DFT results

TiN(111) + 1 ML O (next-layer N sites) + 1/3 ML H (on O), reaction Mo(cht)(CO)3 → Mo(cht)(CO)2* + CO (Mo(cht)(CO)3 = tricarbonyl(cycloheptatriene)molybdenum), 0.93 nm² surface unit cell / rev-vdW-DF2//r2SCAN+rVV10 (remark: r2SCAN+rVV10 missed its lab check on barriers; a higher saddle may lie on the way) / ΔE‡ (from the adsorbed state): 1.69 eV / apparent barrier (transition state vs. separated reactants): 0.86 eV
Si(111) with one H on each top Si atom, etch step (*Si)3SiF + HF(g) + NH3(g) → (*Si)2SiF2 + *SiH + NH3(g) (HF breaking the Si-Si back bond, with NH3 as the proton's relay), surface unit cell of 1.15 nm² / rev-vdW-DF2//r2SCAN+rVV10 (remark: r2SCAN+rVV10 missed its lab check on barriers; a higher saddle may lie on the way; the saddle covers only a later part of the step) / ΔE‡ relative to the adsorbed state: 1.49 eV / energy of the transition state relative to the isolated reactants: 0.57 eV
a-SiO<sub>2</sub> at a surface coverage of 4.1 OH/nm², reaction O-H* + SiH2(NEt2)2 → O-SiH(NEt2)2* + H2 (first ligand exchange), 1.45 nm² surface cell / HSE06-D3(BJ)//r2SCAN+rVV10 with a ωB97M-V cluster correction (remark: r2SCAN+rVV10 missed its lab check on barriers; one patch of a glass that a learned potential made) / transition-state energy above the adsorbed reactants: 1.54 eV / ΔE‡ relative to separated reactants: 0.24 eV / activation barrier for the reverse reaction, starting from the adsorbed products: 2.38 eV / effective activation barrier E<sub>eff</sub> (maximum height of any state above any preceding state, desorption included): 1.54 eV
m-HfO<sub>2</sub>(-111) with surface hydroxyls present as bridging OH (2.3 nm⁻²) and terminal OH (2.3 nm⁻²), reaction Hf(NMe2)4 → HfC6H18N3* + C2H6N(H)* (in which the surface's O-H bond parts, with what it took from the surface in brackets; Hf(NMe2)4 = tetrakis(dimethylamido)hafnium), 1.31 nm² surface unit cell / ωB97M-V//r2SCAN+rVV10 (remark: r2SCAN+rVV10 missed its lab check on barriers) / ΔE‡ (from the adsorbed state): 1.30 eV / apparent barrier (transition state vs. separated reactants): -2.05 eV
Si<sub>0.5</sub>Ge<sub>0.5</sub>(100)-(2×1) with one F per dimer atom, etch step (*Ge)SiF3 + *Ge-F → *Ge + *Ge + SiF4(g) (SiF4 leaving, with a neighbour's F; once the site has reacted with 2 F2), site with one Si atom initially bonded to three F (1.56, 1.59, 1.59 Å) and one Ge (2.36 Å), 1.22 nm² surface cell / RPBE//r2SCAN+rVV10 (remark: r2SCAN+rVV10 missed its lab check on barriers; one random arrangement of the alloy) / ΔE‡: 0.48 eV / reverse activation barrier relative to the adsorbed products: 1.84 eV
Ge(001)-(2×1):H at an in-plane strain of −1.5%, reaction H* + H* → H2(g) (recombinative desorption) at the two atoms of one dimer (Ge-H and Ge-H), surface cell area 2.48 nm² / rev-vdW-DF2//r2SCAN+rVV10 (remark: r2SCAN+rVV10 missed its lab check on barriers) / forward reaction barrier, E<sub>a</sub>,fwd: 1.88 eV / E<sub>a</sub>,rev (from adsorbed products): 0.98 eV
a-Al<sub>2</sub>O<sub>3</sub> with a surface OH coverage of 7.2 per nm², reaction O-H* + Hf(MeCp)2Me2 → O-Hf(MeCp)Me2* + MeCpH (Hf(MeCp)2Me2 = dimethylbis(methylcyclopentadienyl)hafnium), 2.22 nm² surface unit cell / ωB97M-V//r2SCAN+rVV10 (remark: r2SCAN+rVV10 missed its lab check on barriers; includes a surface proton's move; one patch of a glass that a learned potential made; the slab has a lower form) / ΔE‡ (from the adsorbed state): 1.02 eV
β-Si<sub>3</sub>N<sub>4</sub> (0001) surface with NH<sub>2</sub> and NH densities of 6.0 and 6.0 nm⁻², respectively, reaction N-H* + BCl3 → N-BCl2* + HCl (first ligand exchange), surface cell area 1.50 nm² / ωB97M-V//r2SCAN+rVV10 (remark: r2SCAN+rVV10 missed its lab check on barriers; the saddle may be that of another motion) / transition-state energy relative to the adsorbed state: 0.99 eV / apparent activation energy (TS relative to the separated reactants): -0.74 eV / E<sub>a</sub>,rev (from adsorbed products): 0.18 eV
bare W(110), reaction Ru(tmm)(CO)3 → Ru(tmm)(CO)2* + CO* (Ru(tmm)(CO)3 = tricarbonyl(trimethylenemethane)ruthenium), 1.13 nm² cell / r2SCAN+rVV10 (remark: this method missed its lab check on barriers; the adsorbed molecule has a nearly broken bond) / ΔE‡ (from the adsorbed state): 0.40 eV
amorphous hydrogenated silicon carbonitride (a-SiCN:H) containing 21 at.% hydrogen (Si<sub>46</sub>N<sub>32</sub>C<sub>26</sub>H<sub>28</sub> model), reaction Si-N + NH3 → Si-NH2 + H-N of one molecule with one Si-N bond, local environment of one typical 1.73 Å bond: 1 H, 2 N and 1 C around the attacked Si, 3 Si around the departing N, with angles of 123° and 126° to the bond at the latter / r2SCAN on r2SCAN+rVV10 geometries (remark: barely checked against measurements; the glass is a bond-switching model; other bonds change too; this glass's gap and easiest reactions may be those of defects; probably about 0.2 eV too low, to judge by coupled cluster on molecules; includes the molecule's move from another atom, where it may react more easily; the attacked bond doesn't fully break) / activation energy relative to the molecule's lowest-energy state next to the bond: 1.01 eV
a-TiO<sub>2</sub> with a surface OH coverage of 4.1 per nm², reaction RuCp2 → Ru(C5H5)* + C5H5* (RuCp2 = bis(cyclopentadienyl)ruthenium), 1.46 nm² surface unit cell / r2SCAN+rVV10 (remark: this method missed its lab check on barriers; a higher saddle may lie on the way; one patch of a glass that a learned potential made; the saddle covers only part of the step) / ΔE‡ (from the adsorbed state): 2.28 eV / apparent barrier (transition state vs. separated reactants): 1.23 eV
adsorbate-free rutile SnO<sub>2</sub>(110), etch step CH3F(g) → CH3 (on 1 O) + F (on 1 Sn) (CH3F breaking its C-F bond), 1.29 nm² supercell / r2SCAN+rVV10 (remark: not checked against measurements; sensitive to the slab's thickness) / intrinsic activation barrier (referenced to the adsorbed reactants): 1.48 eV / E(TS) − E(separated reactants): 0.54 eV / reverse activation energy: 2.83 eV
amorphous Ta2O5 with 4.7 OH per nm², reaction RuCp2 → Ru(C5H5)* + C5H5* (RuCp2 = bis(cyclopentadienyl)ruthenium), 1.27 nm² cell / optB88-vdW//r2SCAN+rVV10 (remark: r2SCAN+rVV10 missed its lab check on barriers; one patch of a glass that a learned potential made; the saddle may be that of another motion; the slab has a lower form) / ΔE‡ (from the adsorbed state): 2.40 eV / apparent barrier (transition state vs. separated reactants): 1.19 eV
amorphous Al2SiO5, reaction Si-O + H2O → Si-OH + H-O of one molecule with one Si-O bond, at one 1.57 Å bond picked for a low transition state, with the attacked Si bonded to 4 O, and the leaving O to 1 Si and 1 Al at an angle of 147° to the bond / PBE0-D3(BJ) on r2SCAN+rVV10 geometries (remark: barely checked against measurements; a learned potential made the glass; other bonds change too; probably about 0.2 eV too low, to judge by coupled cluster on molecules; the search is unsure in glasses with a metal; includes the molecule's move from another atom, where it may react more easily; the attacked bond doesn't fully break) / activation energy relative to the molecule's lowest-energy state next to the bond: 0.71 eV
clean Mo(110) surface, reaction Mo(C6H6)2 → C12H11Mo* + H* (by C-H scission) at a full inhibitor layer of acetylacetone (enol) (bound by Hacac → C5H7O2* + ½ H2; 3.3 per nm²), 1.54 nm² surface unit cell / optB88-vdW//r2SCAN+rVV10 (remark: not checked against measurements; a spectator ligand has slipped on or left its metal) / ΔE‡ (from the adsorbed state): 3.24 eV
Ir(111) at a terrace loading of 1.0 Br/nm², etch step *IrBr2 + *Br → IrBr3(g) (the Ir is an adatom, and takes Br from the terrace), surface unit cell of 1.02 nm² / r2SCAN+rVV10 (remark: not checked against measurements; a higher saddle may lie on the way) / ΔE‡: 0.36 eV
Si(001)-2×1 with H background coverage around the reaction site and one C atom just beneath that site, reaction Cl* + H* → HCl(g) (recombinative desorption) at the two atoms of one dimer (Si-Cl and Si-H), surface cell area 2.36 nm² / HSE06-D3(BJ)//r2SCAN+rVV10 with a ωB97M-V cluster correction (remark: r2SCAN+rVV10 missed its lab check on barriers; no saddle was found) / forward reaction barrier, E<sub>a</sub>,fwd: 3.24 eV